First-principles data

With PBEsol, we obtain for HfO2 (polar orthorhombic Pca2₁) doped with Ba on 3.12% of the cation sublattice and charge-balanced by vacancies on 1.56% of O sites (uniform switching with polar-spacer interchange, (111) film, ε_biax = -1%, one quasirandom Hf31BaO63 cell) (remark: not checked against measurements) a ΔE between final and initial polarization states, E_final − E_initial, with dopants kept on their original sites of 34.8 meV per formula unit and a P_sp (half the switching charge along c) of 51.3 μC/cm².

With LDA, we obtain for wurtzite-structure ZnO with 33.3% of its cation sites occupied by Mg (film orientation (0001), biaxial strain -3%, one Zn32Mg16O48 SQS, switching path: uniform, via layered hexagonal) (remark: not checked against measurements) a ΔE between final and initial polarization states, E_final − E_initial, with dopants kept on their original sites of -0.1 meV per formula unit.

Calculations on polar orthorhombic (Pca21) Hf0.5Zr0.5O2 with Y on 6.25% of the cation sites and compensating vacancies on 1.56% of the O sites ((001) film at 0% biaxial strain, one quasi-random Hf15Zr15Y2O63 cell, uniform polarization reversal through the tetragonal structure) with r2SCAN (remark: not checked against measurements) yield a ΔE between final and initial polarization states, E_final − E_initial, with dopants kept on their original sites of 16.2 meV per formula unit and a P_sp (half the switching charge along c) of 46.9 μC/cm².

With r2SCAN, we obtain for polar orthorhombic (Pca21) HfO2 with Ce on 6.25% of the cation sites ((111) film at +1% biaxial strain, one quasi-random Hf30Ce2O64 cell, uniform polarization reversal with the polar and spacer layers swapping roles) (remark: not checked against measurements) a ΔE between final and initial polarization states, E_final − E_initial, with dopants kept on their original sites of 0.0 meV per formula unit and a P_sp (half the switching charge along c) of 47.2 μC/cm².